Calculated properties

| crystal | case | functional | remark | infrared intensity I_⊥ (per cell, field perpendicular to the surface plane) [km/mol] |
|---|---|---|---|---|
| amorphous SiO2 with 4.1 OH/nm² | band of the torsion of OH bonded to Si (one mode per cell) at the reacting site after the step O-H* + HfCl4 → O-HfCl3* + HCl, lateral cell size 1.5 nm² | PBEsol | not checked against measurements; one small patch, and a learned potential made the glass; the product may have lower forms; less sure, as it couples to atoms that were held | 0.4 |